DFT results

Compound & Symmetry & Theory & Result \\
\hline
CaSb$_{3}$F$_{15}$ & P2$_{1}$2$_{1}$2$_{1}$ & r2SCAN & hole mass (along b) 4.9 m_e; hole mass (along c) 19 m_e; hole mass (along a) 23 m_e \\
Hf$_{6}$AuAs$_{2}$ & P$\bar{6}$2m & r2SCAN & interband ε2 (3 eV) 15; interband ε2 (5 eV) 11 \\
Ba$_{2}$AuZn$_{7}$ & P$\bar{4}$m2 & r2SCAN & permittivity at 633 nm (ε1) -13; permittivity at 633 nm (ε2) 17 \\
CaMg$_{30}$FeO$_{32}$ & P4/mmm & r2SCAN+U & other spins edge below the valence band top 0.64 eV; other spins edge above the conduction band bottom 0.00 eV \\
TlCu$_{3}$Te$_{3}$ & R$\bar{3}$ & r2SCAN+rVV10 & mean interband ε2 from 800 to 2500 nm 18 \\
Sn$_{5}$As$_{4}$S & I4/mmm & r2SCAN & resistivity times mean free path along worst axis 14.1 ×10⁻¹⁶ Ω m² \\
Sr$_{3}$Mn$_{2}$HfO$_{9}$ & P$\bar{3}$m1 & r2SCAN+U & electron effective mass 0.77 m_e \\
BaMnSnS4 & Fdd2 & r2SCAN+rVV10 & electron mass (along c) 2.8 m_e; electron mass (along b) 6.2 m_e; electron mass (along a) 7.4 m_e \\